DFT results

HSE run on Co3Cu3Ta2(010) slab in Cm, 5.4 Å film finished: workfunction = 4.37 eV
GGA-PBEsol run on HfTi5In6 in Immm, (001) surface, 6.3 Å film finished: workfunction = 4.14 eV
r²SCAN run on Nb8Ru in I4/mmm, (101) surface, 6.1 Å film finished: workfunction = 3.61 eV
AM05 run on CoGaNiTi(110) slab in F-43m, 8.2 Å film finished: workfunction = 4.14 eV
BEEF-vdW run on Rh3ScY2, (010) slab, about 14 Å thick ({110} on the underlying cubic axes) finished: workfunction = 3.58 eV
r²SCAN run on Al4PdSi(11-20) slab in R-3m, 6.3 Å film finished: workfunction = 4.50 eV
BEEF-vdW run on CoFe2Ni2(10-11) slab in R-3m, 8.6 Å film finished: workfunction = 4.80 eV
GGA-PBEsol run on RhAs2 in P21/c, (001) surface, 5.6 Å film finished: workfunction = 4.77 eV
r²SCAN run on Au3Sb2 in R-3m, (11-20) surface, 7.9 Å film finished: workfunction = 4.78 eV
r2SCAN+rVV10 run on Sc3Rh2 in P-3m1, (0001) surface, 16.6 Å film finished: workfunction = 2.95 eV
GGA-PBEsol run on Ni3Ti-type Pd3Zr(0001) slab, 6.9 Å film finished: workfunction = 4.82 eV
r²SCAN run on quaternary Heusler CoFeSnTi(110) slab, 8.5 Å film (remark: doubtful) finished: workfunction = 4.45 eV
HSE run on CuRh2Sc4Zn(10-10) slab in R-3m, 6.6 Å film finished: workfunction = 3.36 eV
WC run on AgIn5La6, (010) slab, about 8 Å thick ({110} on the underlying cubic axes), with Ga for the outermost In finished: workfunction = 2.82 eV
TASK run on Au3Cu in Pmmn, (100) surface, 11.6 Å film finished: workfunction = 4.78 eV
r²SCAN run on IrPtZr4(101) slab in P4/mcc, 4.2 Å film finished: workfunction = 3.52 eV
HSEsol run on Al3V5(100) slab in I-4m2, 7.4 Å film finished: workfunction = 4.55 eV
HSE run on Ga6La(101) slab in P4/nbm, 11.8 Å film finished: workfunction = 4.18 eV
r²SCAN run on AgAu2InSb(11-20) slab in P3m1, 8.6 Å film (remark: doubtful) finished: workfunction = 4.48 eV
r²SCAN run on TaW2Mo in P4mm, (110) surface, 9.0 Å film finished: workfunction = 4.71 eV
r2SCAN+SOC run on CaInMg(100) slab in Pnma, 7.7 Å film finished: workfunction = 3.03 eV
r²SCAN run on BiN2Sc4Sn(11-20) slab in P-6m2, 5.0 Å film finished: workfunction = 3.42 eV
TM run on Ni3Ru4, (100) slab, about 8 Å thick ({221} on the underlying cubic axes), with Fe for the outermost Ru finished: workfunction = 4.42 eV
GGA-PBEsol run on HfPt2, (101) film, about 13 Å thick ({301} on the underlying tetragonal axes), with Ni for the outermost Pt finished: workfunction = 4.52 eV
HSE run on Au2Sn3 in R-3c, (11-20) surface, 10.9 Å film finished: workfunction = 4.31 eV
HSE12s run on BaIn3Sr2(110) slab in P4/mmm, 8.6 Å film finished: workfunction = 3.14 eV
r²SCAN run on Ge2NbTi2(100) slab in P4/mbm, 10.2 Å film finished: workfunction = 4.15 eV
HSE run on L12 Ir3Ta(311) slab in Pm-3m, 7.0 Å film finished: workfunction = 4.63 eV
r2SCAN+rVV10 run on MgRhZr(001) slab in Pnma, 16.3 Å film finished: workfunction = 3.55 eV
rMS-RPBEl run on CoGa2Ti, (001) slab, about 9 Å thick (on the ordered crystal's own axes), with Al for the outermost Ga finished: workfunction = 3.90 eV
r²SCAN run on NiAs-type titanium monoselenide(11-20) slab in P63/mmc, 5.0 Å film finished: workfunction = 3.85 eV
r2SCAN+SOC run on N5Zr6(110) slab in C2/m, 13.9 Å film finished: workfunction = 3.36 eV